{"compound": "orthorhombic Ag2FeLa5", "space_group": "Pbam", "method": "HISS", "calculated band gap [eV]": 0.0}
{"compound": "monoclinic S2SnZn", "space_group": "Cm", "system": "2D sheet, 2 layers thick", "method": "GW (G0W0@PBE)", "calculated band gap [eV]": 3.0}
{"compound": "scheelite lutetium orthoniobate", "space_group": "I4_1/a", "method": "DFT-HSE06", "calculated band gap [eV]": 5.5}
{"compound": "tetragonal GeHg2P4Sn", "space_group": "I-4", "method": "AM05", "calculated band gap [eV]": 0.0}
{"compound": "monoclinic C2Sc2V(010) surface", "space_group": "C2/c", "system": "4.8 Å thick", "method": "DFT-PBEsol", "calculated band gap [eV]": 0.0}
{"compound": "orthorhombic AsSbSr3(100) surface", "space_group": "Pmmn", "system": "9.5 Å thick", "method": "HSEsol", "calculated band gap [eV]": 0.8}
{"compound": "tetragonal BiGa2Ir4Nb4Sb", "space_group": "I-4", "method": "r2SCAN+rVV10", "calculated band gap [eV]": 0.6}
{"compound": "trigonal Hf2S6Sn", "space_group": "P-31m", "method": "rVV10", "calculated band gap [eV]": 0.2}
{"compound": "orthorhombic AsSbTe3", "space_group": "Pnma", "system": "2D sheet, 2 layers thick", "method": "HSE06+D3", "calculated band gap [eV]": 1.0}
{"compound": "rhombohedral Cl6MnSnTl2(11-20) surface", "space_group": "R-3", "system": "11.1 Å thick", "method": "HISS", "remark": "not the ground state", "calculated band gap [eV]": 3.9}
{"compound": "tetragonal Cd2Cu9Pr", "space_group": "P4/mbm", "method": "DFT-r2SCAN", "calculated band gap [eV]": 0.0}
{"compound": "Au3SnBi2", "space_group": "Fmmm", "method": "AM05", "calculated band gap [eV]": 0.0}
{"compound": "rhombohedral Ag4Se5Sn2", "space_group": "R-3m", "method": "r2SCAN+D3(BJ)-ATM", "calculated band gap [eV]": 0.0}
{"compound": "IrNiCu5", "space_group": "Cm", "method": "r2SCAN-L", "calculated band gap [eV]": 0.0}
{"compound": "tetragonal AsCuOTh(100) surface", "space_group": "P4/nmm", "system": "7.9 Å thick", "method": "DFT-PBEsol", "calculated band gap [eV]": 0.0}
{"compound": "rutile CrO2", "space_group": "P42/mnm", "system": "(100) surface, 11.0 Å film", "method": "vdW-DF-cx", "calculated band gap [eV]": 0.0}
{"compound": "tetragonal Bi3ClO4", "space_group": "P4/mmm", "method": "DFT-HSE06", "calculated band gap [eV]": 2.0, "measured": "Bi3ClO4 (phase not stated): band gap = 2.8 eV"}
{"compound": "orthorhombic Ru6Sc5Zr(001) surface", "space_group": "Immm", "system": "6.7 Å thick", "method": "DFT-r2SCAN", "calculated band gap [eV]": 0.0}
{"compound": "SrNi2Si2N", "space_group": "I4/mmm", "system": "(100) surface, 7.6 Å film", "method": "DFT-PBEsol", "calculated band gap [eV]": 0.0}
{"compound": "PPtRu", "system": "(110) slab, approximately 8 Å thick, with Au on the outermost Pt sites", "method": "vdW-DF-cx", "calculated band gap [eV]": 0.0}
{"compound": "SrH4N2", "space_group": "I41/amd", "system": "(001) surface, 5.5 Å film", "method": "DFT-PBEsol", "calculated band gap [eV]": 2.1}
{"compound": "monoclinic Cu2HfS2Se", "space_group": "C2/m", "method": "DFT-HSE06", "calculated band gap [eV]": 1.7}
{"compound": "ScZrTe", "space_group": "P4/nmm", "method": "vdW-DF", "calculated band gap [eV]": 0.0}
{"compound": "Au5Ag", "space_group": "Cmmm", "system": "(100) surface, 12.4 Å film", "method": "DFT-HSE06", "calculated band gap [eV]": 0.0}